Calculated properties

Crystal  Space group  System  Method  Computed bandgap [eV]
B1 C1 U1(100) slab  Cmcm  7.2 Å thin film  HSE06 hybrid DFT  0.0
Pb2Sn2S3Se  P4mm  (110) surface, 8.8 Å film  HISS+SOC  1.0
Pt2 Sr1 Zn4(100) slab  P4_2/mnm  11.5 Å thin film  optB88-vdW  0.0
Nb4GaSb2  I4/mcm  -  HSE06 hybrid DFT  0.0
Al1 N2 Y1(010) slab  Pna2_1  10.5 Å thin film  r2SCAN meta-GGA  2.5
Cl6 K2 Mn1  Fm-3m  -  r2SCAN+rVV10  1.2
Mg1 Mn2 O8  P-3m1  isolated sheet, 2-layer-thick film  r2SCAN+D3(BJ)  2.0
Ca3Ni2Sn4  C2/m  (010) surface, 4.6 Å film  BEEF-vdW  0.0
Al2 As3 Ga1  P6_3mc  -  r2SCAN+SOC  1.4
Pd3 Ti2(010) slab  Cmcm  9.4 Å thin film  HSE06 hybrid DFT  0.0
As1 Co1 O4(110) slab  Imma  6.0 Å thin film  GGA-PBEsol  0.6
Mn1 Rh3 Ti4  P4/mmm  -  HSE06 hybrid DFT  0.0